r²SCAN+DMFT at 600 K with a fixed double counting predicts that Fe2GeMo2Si (Pmc2_1) (double counting: fixed, bands: r2scan, kelvin: 600) has a DMFT magnetic-ion character of the band-edge states (lesser of the two edge values, 0 if there is no gap or a broad band defines it) of 0.00 %.

r2SCAN meta-GGA gives a (101)-oriented surface of BaCo8RuSi4 (I4/mcm) a surface energy per unit area of 1.72 J/m^2.

r2SCAN meta-GGA predicts that AsBaGeMnZn2 (Cmcm) has a crystallographic density Dx of 6.03 g/cm^3, an energy relative to competing phases of 52 meV/atom, a cohesive energy per atom of 3.05 eV atom⁻¹ and an electronic density of states at the Fermi level N(EF) of 0.17 per eV per atom.

HSE06 hybrid DFT gives Sr2Fe3PoO6 (P42/mmc) a calculated band-gap energy of 1.94 eV.